DFT results

Task: estimate the r2SCAN+rVV10 result for CsCdPuSe3 in Cmcm.
Answer: c-axis hole effective mass 1.0 mₑ and m*_h,a 3.5 mₑ

Task: estimate the r2SCAN+rVV10 result for Mg2AsI in R-3m.
Answer: hole effective mass m_h* in the (001) plane 0.46 mₑ and c-axis hole effective mass 16 mₑ

Task: estimate the r2SCAN meta-GGA result for ErPaV2O8 in I-4.
Answer: hole effective mass m_h* in the (001) plane 7.4 mₑ and c-axis hole effective mass 2.3 mₑ

Q: What does r2SCAN+rVV10 give for ordered Zr0.5Ti0.5S2 in P-3m1?
A: The hole effective mass m_h* in the (001) plane is 2.6 mₑ and the c-axis hole effective mass is 0.28 mₑ.

Q: What does r2SCAN meta-GGA give for CuPt-ordered GaAs0.5P0.5?
A: The hole effective mass m_h* in the (001) plane is 0.27 mₑ and the c-axis hole effective mass is 0.86 mₑ.

Q: What does r2SCAN+rVV10 give for Rb2NiS2 in Immm?
A: The m*_h,a is 1.3 mₑ, the m_h* (∥ b) is 2.4 mₑ and the c-axis hole effective mass is 21 mₑ.

Task: estimate the r2SCAN meta-GGA result for GdPuO4 in I41/amd.
Answer: hole effective mass m_h* in the (001) plane 1.5 mₑ and c-axis hole effective mass 1.1 mₑ

Task: estimate the r2SCAN+U+rVV10 result for KNiPdBr6 in C2.
Answer: m*_h,a 1.7 mₑ and m_h* (∥ b) 7.0 mₑ